Calculations on a neutral sulfur-on-selenium antisite defect in trigonal ordered InSe0.5S0.5 (space group #164) (under -1.5% of biaxial strain in the (0001) plane, 32-atom cell, from the pure elements) with SevenNet-0+D3(BJ) (machine-learned potential) yield a defect formation enthalpy ΔH_f of -0.26 eV. With PBEsol, we obtain for a neutral vacancy on the silicon sublattice (next to 1 Mo, 5 Si and 4 W) in monoclinic W2MoGeSi5 (space group #8) (27-atom cell, from the pure elements) a defect formation enthalpy ΔH_f of 3.07 eV.